DFT results

the aqueous half-reaction [RuF4(H2O)2] + e⁻ ⇌ [RuF4(H2O)2]⁻ was studied in ωB97M-V/SMD//B3LYP-D4 with 12 explicit outer waters (remark: the method's mean absolute error on like measurements is 0.19 V), where its standard reduction potential vs SHE equals 1.14 V.

the aqueous half-reaction [TiCl(H2O)5]³⁺ + e⁻ ⇌ [TiCl(H2O)5]²⁺ was studied in ωB97M-V/SMD//B3LYP-D4 with no outer waters and a literature proton hydration energy (remark: this method missed its lab check; the method's mean absolute error on like measurements is 0.49 V), where its standard reduction potential vs SHE equals 2.25 V.

Within PBE0-D3(BJ)/SMD//B3LYP-D4 with no outer waters, the addition of one electron and one H⁺ to [Ru(OH)3(H2O)3]⁺ to give [Ru(OH)2(H2O)4]⁺ in aqueous solution (remark: the same calculation in ωB97M-V/SMD missed its lab check; the method's mean absolute error on like measurements is 0.38 V) is found to have a standard reduction potential vs SHE of 0.83 V.

the aqueous half-reaction [CuF2(H2O)4] + e⁻ ⇌ [CuF2]⁻ + 4 H2O was studied in r²SCAN-D4/SMD//B3LYP-D4 with no outer waters and a literature proton hydration energy (remark: the same calculation in ωB97M-V/SMD missed its lab check; the method's mean absolute error on like measurements is 0.26 V), where its standard reduction potential vs SHE equals 0.02 V.

Within r²SCAN-D4/SMD//B3LYP-D4 with no outer waters and a literature proton hydration energy, the aqueous half-reaction [MnO4]⁻ + e⁻ ⇌ [MnO4]²⁻ (remark: the same calculation in ωB97M-V/SMD missed its lab check; the method's mean absolute error on like measurements is 0.26 V) is found to have a standard reduction potential vs SHE of 0.11 V.

Within LC-ωPBE-D3(BJ)/SMD//B3LYP-D4 with no outer waters, the aqueous half-reaction [SnCl4(OH)2]²⁻ + 2 H⁺ + 2 e⁻ ⇌ [SnCl4]²⁻ + 2 H2O (remark: the same calculation in ωB97M-V/SMD missed its lab check; the method's mean absolute error on like measurements is 0.44 V) is found to have a standard reduction potential vs SHE of 0.17 V.

Within r²SCAN-D4/SMD//B3LYP-D4 with 12 explicit outer waters, the aqueous half-reaction [MoOCl(OH)2(H2O)2] + e⁻ ⇌ [MoCl(OH)4(H2O)]⁻ (remark: the method's mean absolute error on like measurements is 0.30 V) is found to have a standard reduction potential vs SHE of -0.62 V.

Within ωB97M-V/SMD//B3LYP-D4 with 12 explicit outer waters, the aqueous half-reaction [MoF2(OH)3(H2O)]⁻ + H⁺ + e⁻ ⇌ [MoF2(OH)2(H2O)2]⁻ (remark: the method's mean absolute error on like measurements is 0.19 V) is found to have a standard reduction potential vs SHE of -0.02 V.

the aqueous half-reaction [Cu(C4H13N3)(H2O)2]²⁺ + e⁻ ⇌ [Cu(C4H13N3)(H2O)]⁺ + H2O (ligand, in any protonation state: diethylenetriamine) was studied in ωB97M-V/SMD//B3LYP-D4 with no outer waters and a literature proton hydration energy (remark: this method missed its lab check; the method's mean absolute error on like measurements is 0.49 V), where its standard reduction potential vs SHE equals 0.01 V.

Within LC-ωPBE-D3(BJ)/SMD//B3LYP-D4 with no outer waters and a literature proton hydration energy, the aqueous half-reaction [VOCl(OH)(H2O)2] + e⁻ ⇌ [VCl(OH)3(H2O)]⁻ (remark: the same calculation in ωB97M-V/SMD missed its lab check; the method's mean absolute error on like measurements is 0.44 V) is found to have a standard reduction potential vs SHE of 0.05 V.

the aqueous half-reaction [CrCl(H2O)5]²⁺ + e⁻ ⇌ [CrCl(H2O)4]⁺ + H2O was studied in ωB97M-V/C-PCM//B3LYP-D4 with no outer waters and a literature proton hydration energy (remark: the same calculation in ωB97M-V/SMD missed its lab check), where its standard reduction potential vs SHE equals 0.70 V.

Within ωB97M-V/SMD//B3LYP-D4 with no outer waters and a literature proton hydration energy, the aqueous half-reaction [VOCl(H2O)4]⁺ + e⁻ ⇌ [VCl(OH)2(H2O)3] (remark: this method missed its lab check; the method's mean absolute error on like measurements is 0.49 V) is found to have a standard reduction potential vs SHE of 0.50 V.

the aqueous half-reaction [CrO2Cl2(OH)]⁻ + H2O + 3 H⁺ + 3 e⁻ ⇌ [CrCl2(OH)2(H2O)2]⁻ was studied in PBE0-D3(BJ)/SMD//B3LYP-D4 with 12 explicit outer waters (remark: the method's mean absolute error on like measurements is 0.19 V; a species often fell apart among outer waters), where its standard reduction potential vs SHE equals 1.62 V.

the aqueous half-reaction [PtCl3(OH)3]²⁻ + 2 H⁺ + 2 e⁻ ⇌ [PtCl3(OH)]²⁻ + 2 H2O was studied in r²SCAN-D4/SMD//B3LYP-D4 with no outer waters (remark: the same calculation in ωB97M-V/SMD missed its lab check; the method's mean absolute error on like measurements is 0.26 V), where its standard reduction potential vs SHE equals 0.84 V.

the aqueous half-reaction [Ru(C2H3O2)(H2O)5]²⁺ + e⁻ ⇌ [Ru(C2H3O2)(H2O)5]⁺ (ligand, in any protonation state: acetate) was studied in r²SCAN-D4/SMD//B3LYP-D4 with no outer waters and a literature proton hydration energy (remark: the same calculation in ωB97M-V/SMD missed its lab check; the method's mean absolute error on like measurements is 0.26 V), where its standard reduction potential vs SHE equals -0.01 V.

Within PBE0-D3(BJ)/SMD//B3LYP-D4 with no outer waters and a literature proton hydration energy, the aqueous half-reaction [Ni(OH)(H2O)5]²⁺ + e⁻ ⇌ [Ni(OH)(H2O)5]⁺ (remark: the same calculation in ωB97M-V/SMD missed its lab check; the method's mean absolute error on like measurements is 0.38 V; a ligand is largely a radical, so the oxidation state is only formal) is found to have a standard reduction potential vs SHE of 2.09 V.

Within LC-ωPBE-D3(BJ)/SMD//B3LYP-D4 with no outer waters and a literature proton hydration energy, the aqueous half-reaction [VOCl2(OH)(H2O)2] + e⁻ ⇌ [VOCl2(OH)(H2O)]⁻ + H2O (remark: the same calculation in ωB97M-V/SMD missed its lab check; the method's mean absolute error on like measurements is 0.44 V) is found to have a standard reduction potential vs SHE of 1.28 V.

the aqueous half-reaction [Fe(H3SiO4)(H2O)5]²⁺ + e⁻ ⇌ [Fe(H3SiO4)(H2O)5]⁺ (ligand, in any protonation state: silicate) was studied in ωB97M-V/SMD//B3LYP-D4 with no outer waters and a literature proton hydration energy (remark: this method missed its lab check; the method's mean absolute error on like measurements is 0.49 V), where its standard reduction potential vs SHE equals 1.23 V.

Within ωB97M-V/SMD//B3LYP-D4 with no outer waters and a literature proton hydration energy, the aqueous half-reaction [WO2(OH)2(H2O)2] + e⁻ ⇌ [WO(OH)4(H2O)]⁻ (remark: this method missed its lab check; the method's mean absolute error on like measurements is 0.49 V) is found to have a standard reduction potential vs SHE of -0.61 V.

the aqueous half-reaction [Ni(OH)(H2O)5]²⁺ + H⁺ + e⁻ ⇌ [Ni(H2O)6]²⁺ was studied in r²SCAN-D4/SMD//B3LYP-D4 with no outer waters (remark: the same calculation in ωB97M-V/SMD missed its lab check; the method's mean absolute error on like measurements is 0.26 V; a ligand is largely a radical, so the oxidation state is only formal), where its standard reduction potential vs SHE equals 2.30 V.

Within r²SCAN-D4/SMD//B3LYP-D4 with 12 explicit outer waters, the aqueous half-reaction [Ru(H2O)6]³⁺ + e⁻ ⇌ [Ru(H2O)6]²⁺ (remark: the method's mean absolute error on like measurements is 0.30 V; a structure keeps a stray imaginary mode) is found to have a standard reduction potential vs SHE of -0.23 V.

Within ωB97M-V/SMD//B3LYP-D4 with no outer waters, the aqueous half-reaction [MoO2F3(H2O)]⁻ + H⁺ + e⁻ ⇌ [MoOF3(OH)(H2O)]⁻ (remark: this method missed its lab check; the method's mean absolute error on like measurements is 0.49 V) is found to have a standard reduction potential vs SHE of 0.35 V.

the aqueous half-reaction [RuO(OH)4] + H2O + 2 H⁺ + 2 e⁻ ⇌ [Ru(OH)4(H2O)2] was studied in PBE0-D3(BJ)/SMD//B3LYP-D4 with 12 explicit outer waters (remark: the method's mean absolute error on like measurements is 0.19 V; a structure keeps a stray imaginary mode), where its standard reduction potential vs SHE equals 1.23 V.

the [IrCl3(H2O)3]⁺(aq)/[IrCl3(H2O)3](aq) half-cell was studied in LC-ωPBE-D3(BJ)/SMD//B3LYP-D4 with no outer waters and a literature proton hydration energy (remark: the same calculation in ωB97M-V/SMD missed its lab check; the method's mean absolute error on like measurements is 0.44 V), where its standard reduction potential vs SHE equals 1.91 V.

the aqueous half-reaction [TiO(H2O)5]²⁺ + H⁺ + e⁻ ⇌ [Ti(OH)(H2O)5]²⁺ was studied in LC-ωPBE-D3(BJ)/SMD//B3LYP-D4 with no outer waters (remark: the same calculation in ωB97M-V/SMD missed its lab check; the method's mean absolute error on like measurements is 0.44 V), where its standard reduction potential vs SHE equals 0.41 V.

Within r²SCAN-D4/SMD//B3LYP-D4 with no outer waters and a literature proton hydration energy, the aqueous half-reaction [CeO(H2O)6]²⁺ + e⁻ ⇌ [Ce(OH)2(H2O)5]⁺ (remark: the same calculation in ωB97M-V/SMD missed its lab check; the method's mean absolute error on like measurements is 0.26 V; Ce's f orbital was held fixed, which can move it by several kJ/mol) is found to have a standard reduction potential vs SHE of 0.12 V.

the aqueous half-reaction [VOF(H2O)4]⁺ + H⁺ + e⁻ ⇌ [VF(OH)(H2O)4]⁺ was studied in r²SCAN-D4/SMD//B3LYP-D4 with no outer waters (remark: the same calculation in ωB97M-V/SMD missed its lab check; the method's mean absolute error on like measurements is 0.26 V), where its standard reduction potential vs SHE equals 0.10 V.

Within PBE0-D3(BJ)/SMD//B3LYP-D4 with no outer waters and a literature proton hydration energy, the aqueous half-reaction [WO3(OH)]⁻ + 2 H2O + e⁻ ⇌ [WO(OH)5]²⁻ (remark: the same calculation in ωB97M-V/SMD missed its lab check; the method's mean absolute error on like measurements is 0.38 V) is found to have a standard reduction potential vs SHE of -1.97 V.

Within ωB97M-V/SMD//B3LYP-D4 with no outer waters and a literature proton hydration energy, the aqueous half-reaction [Ce(HO2)2(H2O)5]²⁺ + e⁻ ⇌ [Ce(HO2)2(H2O)5]⁺ (ligand, in any protonation state: peroxide) (remark: this method missed its lab check; the method's mean absolute error on like measurements is 0.49 V) is found to have a standard reduction potential vs SHE of 1.24 V.

the aqueous half-reaction [Pd(OH)6]²⁻ + 2 H⁺ + 2 e⁻ ⇌ [Pd(OH)4]²⁻ + 2 H2O was studied in PBE0-D3(BJ)/SMD//B3LYP-D4 with 12 explicit outer waters (remark: the method's mean absolute error on like measurements is 0.19 V), where its standard reduction potential vs SHE equals 1.33 V.

Within ωB97M-V/SMD//B3LYP-D4 with no outer waters and a literature proton hydration energy, the aqueous half-reaction [Mn(OH)2(H2O)4]⁺ + e⁻ ⇌ [Mn(OH)2(H2O)3] + H2O (remark: this method missed its lab check; the method's mean absolute error on like measurements is 0.49 V) is found to have a standard reduction potential vs SHE of 0.55 V.

Within LC-ωPBE-D3(BJ)/SMD//B3LYP-D4 with no outer waters, the aqueous half-reaction [RuF(OH)2(H2O)3]⁺ + H⁺ + e⁻ ⇌ [RuF(OH)(H2O)4]⁺ (remark: the same calculation in ωB97M-V/SMD missed its lab check; the method's mean absolute error on like measurements is 0.44 V) is found to have a standard reduction potential vs SHE of 1.12 V.